First-principles data

Task: estimate the DFT (r2SCAN) result for a (0001) slab of TaNb2Co9 in R-3m, rhombohedral (film 12.3 angstroms in thickness).
Answer: net spin moment 0.54 μB/atom

Task: estimate the SOGGA result for Pd2Co2Ni2Ge3 in Amm2, orthorhombic.
Answer: net spin moment 0.05 μB/atom

Task: estimate the DFT (LDA) result for the (110) surface of FePtCu2 in P4mm (3.8 Å film).
Answer: net spin moment 0.85 μB/atom

Task: estimate the MS1 result for a (100)-cut slab of Pt4Ni4Ga (roughly 8 angstroms thick, using the ordered phase's crystallographic axes) (remark: doubtful).
Answer: net spin moment 0.42 μB/atom

Q: What does DFT (r2SCAN) give for the (100) surface of Ir2CoZn in I-4m2 (7.4 Å film)?
A: The net spin moment is 0.54 μB/atom.

Task: estimate the DFT (LDA) result for a (110) slab of Co5Ga4Al in P4/mmm, tetragonal (film 4.0 angstroms in thickness).
Answer: net spin moment 0.26 μB/atom

Task: estimate the PBEsol+SOC result for ZnVO3 in Cmcm.
Answer: net spin moment 0.20 μB/atom

Task: estimate the DFT (r2SCAN) result for a (010)-cut slab of TiPt2 (thickness of about 8 Å, with substitution of the outermost Pt by Ag).
Answer: net spin moment 0.27 μB/atom

Task: estimate the HISS result for a (110) slab of K2MnHgCl6 in P-1, triclinic (film 10.8 angstroms in thickness) (remark: not the ground state).
Answer: net spin moment 0.50 μB/atom

Task: estimate the PBEsol+SOC result for a (100) slab of BaFeRhAs2 in I-4m2, tetragonal (film 4.0 angstroms in thickness).
Answer: net spin moment 0.50 μB/atom

Q: What does DFT (PBEsol) give for FeF2 in C2/m, monoclinic (remark: not the ground state)?
A: The net spin moment is 1.33 μB/atom.
As measured, FeF2 (amorphous) has a saturation moment per atom of 1.3 μB (film, approximate; saturated at high field, below 21 K, magnetization).

Task: estimate the WC result for Mn4GaAl5 in C2/m, monoclinic.
Answer: net spin moment 0.93 μB/atom

Q: What does DFT (PBEsol) give for a (101) slab of MnCo5 in P4/mmm, tetragonal (film 9.5 angstroms in thickness) (remark: doubtful)?
A: The net spin moment is 1.23 μB/atom.

Q: What does PBEsol+SOC give for a (100) slab of Ni5Sn in Cmmm, orthorhombic (film 3.7 angstroms in thickness) (remark: doubtful)?
A: The net spin moment is 0.34 μB/atom.

Q: What does LDA+U give for NdCu2In in Fm-3m, cubic?
A: The net spin moment is 0.95 μB/atom.

Q: What does hybrid DFT (HSE06) give for a (110) slab of FeZn2 in Cmcm, orthorhombic (film 10.2 angstroms in thickness)?
A: The net spin moment is 0.95 μB/atom.

Q: What does DFT (LDA) give for SrVAlS4 in P4/nbm, tetragonal?
A: The net spin moment is 0.29 μB/atom.

Q: What does DFT (PBEsol) give for Ni8Al in I4/mmm, tetragonal?
A: The net spin moment is 0.32 μB/atom.

Task: estimate the hybrid DFT (HSE06) result for a (010) slab of AgNi2GaF8 in Cmmm, orthorhombic (film 10.1 angstroms in thickness).
Answer: net spin moment 0.33 μB/atom

Task: estimate the DFT (PBEsol) result for a (100) slab of MnPdP in P4/nmm, tetragonal (film 7.3 angstroms in thickness).
Answer: net spin moment 0.78 μB/atom

Q: What does DFT (r2SCAN) give for a (100)-cut slab of Mn3Ga2Al2 (≈8-Å-thick layer with the outermost Al substituted by Tl, indices in the ordered crystal's lattice basis)?
A: The net spin moment is 1.41 μB/atom.

Q: What does DFT (PBEsol) give for MnFe3 in P63/mmc, hexagonal (remark: doubtful)?
A: The net spin moment is 0.11 μB/atom.

Q: What does DFT (r2SCAN) give for a (11-20) slab of RbCrSe2 in R3m, rhombohedral (film 3.8 angstroms in thickness)?
A: The net spin moment is 0.75 μB/atom.

Q: What does DFT (r2SCAN) give for a (110) slab of YZrCo2 in P4/mmm, tetragonal (film 6.8 angstroms in thickness) (remark: doubtful)?
A: The net spin moment is 0.32 μB/atom.